Calculated properties

DD-r²SCAN run on beta-Ga2O3, indium replacing gallium (In_Ga), ground-state structure at each charge state q (remark: not checked against measurements) finished: V_rel (q = 0) = 8.4 Å3, dE_f/dε for biaxial strain in the (001) plane, tension positive, q = 0 = -156 meV/%, dE_f/dε (uniaxial stress ∥ [100], tensile ε > 0, q = 0) = -33 meV/%
PBE0-D3(BJ)/SMD//B3LYP-D4 with 12 explicit outer waters run on the aqueous equilibrium [Pd(OH)5(H2O)]⁻ ⇌ [Pd(OH)6]²⁻ + H⁺ (remark: the same calculation in ωB97M-V/SMD missed its lab check; the method's mean absolute error on like measurements is 2.2 log units) finished: pKa value at 25 °C = 6.5
PBEsol ΔSCF on r²SCAN+rVV10 geometries run on pristine Ru(0001), C atom (in C6H5S; bonded to 2 C and S, and to Ru of the surface) of reacted PhSH (split into C6H5S (on Ru) and H (on Ru)), θ = 0.99 nm⁻² (remark: its lab check passed, but had no case like this; other products may be lower) finished: Fermi-referenced C 1s XPS binding energy calibrated to a single measured peak = 284.80 eV
optB88-vdW//rev-vdW-DF2 run on cyclo[CH(SiCl3)CHCHCHCH](a) → cyclo[CH(SiCl2)CHCHCHCH](a) + Cl(a) step on a NbSi2(10-12) slab with Si termination (remark: the same calculation in rev-vdW-DF2 missed its lab check; the surface itself rearranges) finished: energy barrier for the surface reaction from the adsorbed initial state = 1.33 eV, E_TS relative to the gas-phase reactant = -0.05 eV
r²SCAN+rVV10 run on wurtzite ZnO with Mg on 33.3% of the cation sites, stress-free, one quasi-random Zn32Mg16O48 cell finished: cell volume divided by the number of cation sites = 23.43 Å3, axial ratio = 1.592, u_avg (wurtzite internal parameter) = 0.3832
DD-PBE0 + transition-state theory with r²SCAN prefactors run on H at an interstitial site in amorphous In-Ga-Zn oxide (In:Ga:Zn = 2:3:1 at. ratio), 174-atom supercell, sample 6 (remark: a learned potential made the glass; the activation energy is too high, to judge by measurements) finished: log₁₀ D_eff (cm² s⁻¹) at 100 °C, accounting for trapping in charge state -1, with the Fermi level at the conduction-band minimum = -26.0, log₁₀ D_eff (cm² s⁻¹) at 200 °C, accounting for trapping in charge state -1, with the Fermi level at the conduction-band minimum = -21.0, log₁₀ D_eff (cm² s⁻¹) at 300 °C, accounting for trapping in charge state -1, with the Fermi level at the conduction-band minimum = -17.6, log₁₀ D_eff (cm² s⁻¹) at 400 °C, accounting for trapping in charge state -1, with the Fermi level at the conduction-band minimum = -15.2
r²SCAN+rVV10//rev-vdW-DF2 run on TiBr4(ads) on TiSi2(111) (C54 phase, Si termination) with a precoverage of 8.8 Si/nm², supercell area of 1.36 nm² (remark: the same calculation in rev-vdW-DF2 missed its lab check on clean surfaces; an adsorbed state may be short-lived) finished: change in adsorption energy relative to the clean surface (positive = weaker binding) = 0.29 eV
DD-RSH-CAM run on baddeleyite (ZrO2), magnesium interstitial defect (Mg_i) finished: closest magnesium–oxygen distance, charge state +2 = 1.88 Å, closest magnesium–oxygen distance, charge state +1 = 1.90 Å, closest magnesium–oxygen distance, charge state 0 = 1.91 Å
DFT (r2SCAN) run on amorphous In-Zn oxide (In:Zn = 1:3), O atom (bonded to 2 In and 2 Zn; 2.57 Å from the defect) at interstitial H (charge -1; as H on metal; nearest metals In at 2.0 Å, In at 2.1 Å, Zn at 2.4 Å, Zn at 2.6 Å and Zn at 2.7 Å) (remark: not checked against measurements; a learned potential made the glass; usually not the lowest form at this charge; without the cell's charged background, about 0.2 eV higher per unit of positive charge; with the core hole its sign may differ) finished: initial-state O 1s core-level shift (CLS) from the mean O binding energy in the defect-free film = 0.04 eV, defect-induced initial-state shift in the O 1s binding energy of the same atom = -0.12 eV
LAK ΔSCF on r²SCAN geometries run on amorphous InGaZnO_x (In/Ga/Zn molar ratio 5/1/6), O atom (neighbours Zn at 2.03 Å (which has 4 O), In at 2.10 Å (5 O), In at 2.11 Å (6 O), In at 2.17 Å (6 O); 3.94 Å from the defect) at an O vacancy holding one H (charge -1; as H on metal; the missing O was bonded to 1 In and 3 Zn; nearest metals Zn at 1.6 Å, Zn at 1.8 Å, In at 2.0 Å, Zn at 2.2 Å and Zn at 3.1 Å) (remark: not checked against measurements; a learned potential made the glass; it may ionize in a larger cell; metals trap two of the electrons, and in HSE06 such forms are almost never as stable as charge +1; without the cell's charged background, about 0.2 eV higher per unit of positive charge) finished: E_B(O 1s) − ⟨E_B(O 1s, defect-free film)⟩ = -0.13 eV
DFT (r2SCAN) run on non-defect Si–Si bond near the interface of Si(001) covered by Si4O5N2, 1.0 Å into the Si from interface 1, total charge 0, reaction: Si-Si + H2 → Si-H + H-Si (remark: one path at one site in one model; not checked against measurements) finished: energy barrier from the initial state to the transition state = 2.12 eV, reverse activation energy = 1.66 eV, energy of reaction (final minus initial state) = 0.46 eV
PBEsol on r²SCAN+rVV10 geometries run on a shorted capacitor of polar (Pca21) Hf0.5Zr0.5O2 (001) between Ta-ended TaN(111) electrodes, 8 cation planes thick, ordered alloy, rock-salt TaN strained to fit the film, abrupt single-domain model, polarization counted from cubic fluorite, polarized from bottom to top, with one O vacancy in the outermost layer at the top interface, one per 79 Å², neutral cell (remark: not checked against measurements; an electrode reconstructed) finished: E_f(vacancy) (vs. O2 at 0 K, uncorrected) = 4.31 eV
r²SCAN ΔSCF run on amorphous InGaZnO_x (In/Ga/Zn molar ratio 1/3/2), O atom (neighbours Ga at 1.85 Å (which has 4 O), In at 2.14 Å (4 O), Zn at 2.14 Å (4 O), Zn at 2.16 Å (5 O); 2.4 Å from the defect) at an O vacancy (charge +2; the missing O was bonded to 1 In, 1 Ga and 2 Zn; nearest metals In at 2.4 Å, Zn at 2.5 Å, Zn at 2.8 Å, Ga at 3.0 Å and Ga at 3.3 Å) (remark: not checked against measurements; a learned potential made the glass; without the cell's charged background, about 0.2 eV higher per unit of positive charge) finished: E_B(O 1s) − ⟨E_B(O 1s, defect-free film)⟩ = 0.34 eV
BEEF-vdW on rev-vdW-DF2 geometries run on pristine (-111) facet of monoclinic-phase HfO2, ordered monolayer of the thiol C12H23F3S (R-SH → RS* + H*, R = 12,12,12-trifluorododecyl, H* on a surface anion), 4.58 molecules/nm², 2 per cell (remark: not checked against measurements; protons moved, so the layer isn't quite the equation's product) finished: average reaction energy per adsorbate (uncoated surface and gas as reference, negative = favourable) = -1.08 eV
rev-vdW-DF2 run on Co(CH2CCH2)(CO)3 adsorbed on the Co (0001) facet finished: nearest-neighbor distance from adsorbate Co to surface Co = 2.39 Å, d_min(C–Co), adsorbate C to surface Co = 1.83 Å, d_min(O–Co), adsorbate O to surface Co = 2.19 Å, longest Co–C bond in the adsorbed species = 1.95 Å, r_max(C–C), adsorbate-internal bonds = 1.47 Å, longest Co–O bond in the adsorbed species = 2.11 Å
r²SCAN+rVV10 on rescaled rev-vdW-DF2 geometries run on substitutional I at the Ni site 2.1 Å below the Al/Ni-terminated NiAl(110) surface (remark: the same calculation in rev-vdW-DF2 missed its lab check on pure metals; metastable, as a structure with a displaced host atom lies over 1 eV lower) finished: formation energy of substitutional I on the Ni site, with μ_I from gas-phase HI − ½ H2 and μ_Ni from ferromagnetic bulk Ni = 5.51 eV, impurity segregation energy, E(this site) − E(same site type 4.2 Å deep) = -1.25 eV